Calculated properties

Pt2NiCu9 [P4/mmm], +3.6% shear strain between [001] and [100]; PBE; theoretical bandgap 0.0 eV